Q: What does r²SCAN give for Si(Bi) (q = 0) in a sheet of BiSiTe3 (supercell of 30 atoms) (remark: doubtful)?
A: The total spin moment ms of the cell is 0.500 μ_B and the highest spin moment of any atom is 0.099 μ_B.

Task: estimate the r²SCAN result for Te(V) in palmierite-type barium orthovanadate (doped with 25% tellurium) (remark: doubtful).
Answer: total spin moment ms of the cell 0.200 μ_B and highest spin moment of any atom 0.054 μ_B

Task: estimate the r²SCAN result for a neutral O vacancy in Ba3SnO (Imma) (30-atom cell) (remark: doubtful: the moment doesn't fit the electron count, so bands are partly filled on this k-mesh).
Answer: total spin moment ms of the cell 1.127 μ_B and highest spin moment of any atom 0.029 μ_B

Q: What does TASK give for Co substituting for Mg in MgGeAs2 (I-42d) (1 in 8)?
A: The total spin moment ms of the cell is 3 μ_B and the highest spin moment of any atom is 2.381 μ_B.

Q: What does r²SCAN give for Mg(In) (q = 0) in Cl3InMg (No. 221) (supercell of 40 atoms) (remark: doubtful: the cell's symmetry or starting geometry may have kept it from a lower structure)?
A: The total spin moment ms of the cell is 1 μ_B and the highest spin moment of any atom is 0.693 μ_B.

Task: estimate the r²SCAN+rVV10 result for Fe substituting for Zn in ZnTe (P6422) (1 in 12).
Answer: total spin moment ms of the cell 4 μ_B and highest spin moment of any atom 3.439 μ_B

Task: estimate the r²SCAN+rVV10 result for Hf substituting for Al in monoclinic AlNbO4 (C2/m) (25% Hf).
Answer: total spin moment ms of the cell 1 μ_B

Task: estimate the r²SCAN result for Rh substituting for Ni in NiO (R-3m) (1 in 14).
Answer: total spin moment ms of the cell 1 μ_B and highest spin moment of any atom 1.594 μ_B

Q: What does r²SCAN+D3(BJ) give for Ag(Hg) (site 2 of 2) in HgMgS3Zn (No. 156) (on 1 of 6 sublattice sites) (remark: doubtful: the moment doesn't fit the electron count, so bands are partly filled on this k-mesh)?
A: The total spin moment ms of the cell is 0.556 μ_B and the highest spin moment of any atom is 0.086 μ_B.

Task: estimate the rVV10 result for Sb substituting for Se (site 2 of 4) in In5Ga3Se4S4 (P1) (1 in 8) (remark: doubtful: the moment doesn't fit the electron count, so bands are partly filled on this k-mesh).
Answer: total spin moment ms of the cell 0.558 μ_B and highest spin moment of any atom 0.064 μ_B

Task: estimate the PBEsol+U result for Fe(Si) in chalcopyrite cadmium silicon arsenide (doped with 25% iron).
Answer: total spin moment ms of the cell 4 μ_B and highest spin moment of any atom 3.545 μ_B

Q: What does r²SCAN give for Ge(P) in BrI2PZn3 (No. 6) (on 1 of 4 sublattice sites)?
A: The total spin moment ms of the cell is 1 μ_B and the highest spin moment of any atom is 0.189 μ_B.

Q: What does r²SCAN give for N(O) (5-fold site) in SrTiO3 (strontium titanate) (No. 74) (doped with 4.17% nitrogen)?
A: The total spin moment ms of the cell is 1 μ_B and the highest spin moment of any atom is 0.632 μ_B.

Q: What does AK13 give for Sb(C) in 3R β-CCuNS (No. 160) (on 1 of 8 sublattice sites)?
A: The total spin moment ms of the cell is 1 μ_B and the highest spin moment of any atom is 0.579 μ_B.

Q: What does PBEsol give for V(P) (q = 0) (site 2 of 3) in Al7As3P3Sb (No. 44) (supercell of 28 atoms) (remark: doubtful)?
A: The total spin moment ms of the cell is 0.246 μ_B and the highest spin moment of any atom is 0.018 μ_B.

Q: What does LDA give for Ra(Fr) in FrScSe2 (No. 194) (on 1 of 8 sublattice sites) (remark: doubtful)?
A: The total spin moment ms of the cell is 0.000 μ_B and the highest spin moment of any atom is 0.000 μ_B.